With r²SCAN+rVV10 with HSE06 band edges, we obtain for a vertical MgCl₂/BiOI heterostructure of monolayers (remark: this method failed a lab check: barrier for holes) a hole barrier from the lower sheet into the upper of 2.43 eV.
With r²SCAN+rVV10 with HSE06 band edges, we obtain for the cubic MgO(100)/tetragonal GeO₂(100) interface a valence offset (film less substrate) of 0.263 eV and a conduction offset (film less substrate) of 3.21 eV.
Calculations on P63mc GaN(11-20) on Cmcm Ta3N5(110) with r²SCAN+rVV10 with HSE06 band edges yield a valence offset (film less substrate) of 0.184 eV and a conduction offset (film less substrate) of 1.15 eV.
Calculations on tetragonal PrOCl(001) deposited on rhombohedral BaTiO₃(112̄0) with r²SCAN+rVV10 yield a work of separation of 1.05 J/m², a shortest distance across of 2.41 Å and an interface dipole of 0.848 eV.
With r²SCAN+rVV10, we obtain for Pa-3 RuS2(100) on P42/nmc HfO2(001) a work of separation of 0.831 J/m², a shortest distance across of 2.22 Å and an interface dipole of -0.530 eV.
With r²SCAN+rVV10 with HSE06 band edges, we obtain for F-43m BN(110) on R-3m CdCN2(01-12) a valence offset (film less substrate) of 0.322 eV and a conduction offset (film less substrate) of 2.52 eV.
Calculations on O₆Os₂Rb β-pyrochlore with r²SCAN yield a strain at the best simple match to SrTiO3(111) that keeps its symmetry of 22.73 %.
With r²SCAN+rVV10, we obtain for hexagonal VB₂(101̄2) deposited on cubic BN(110) a shortest distance across of 1.66 Å and an interface dipole of -1.33 eV.
With r²SCAN+rVV10 with HSE06 band edges, we obtain for BiOCl on BiITe (remark: this method failed a lab check: barrier for holes) a hole barrier from the lower sheet into the upper of 2.39 eV.
With r²SCAN, we obtain for a-HfO₂ covered by Ga₃Ni (remark: a learned potential made the glass; this method failed a lab check: effective work function on HfO₂) an effective work function of 3.89 eV.
With r²SCAN+rVV10 with HSE06 band edges, we obtain for a vertical MoSSe/MoSeTe heterostructure of monolayers an electron barrier from the lower sheet into the upper of -0.200 eV.
Calculations on a-ZrO₂ covered by Co₃Be with r²SCAN (remark: a learned potential made the glass; this method failed a lab check: effective work function on HfO₂) yield an effective work function of 4.19 eV.
Calculations on cubic Ti₃AlC(100) deposited on hexagonal CaAgAs(101̄0) with r²SCAN+rVV10 yield a shortest distance across of 2.52 Å and an interface dipole of 0.648 eV.
Calculations on cubic Pd₁₃Te₃(111) deposited on cubic TiW(111) [bcc (111)] with r²SCAN+rVV10 yield a work of separation of 5.70 J/m², a shortest distance across of 2.60 Å and a contact potential of 1.32 eV.
Calculations on Ir(001) deposited on Nb₂O₅(111) with r²SCAN+rVV10 with HSE06 band edges yield an electron barrier of 0.935 eV.
Calculations on a cubic Fe(110)/cubic Mg₂Sn(111) Schottky contact with r²SCAN+rVV10 with HSE06 band edges (remark: this method failed a lab check: a barrier's change between two metals on one substrate) yield an electron barrier of -0.113 eV and a hole barrier of 0.154 eV.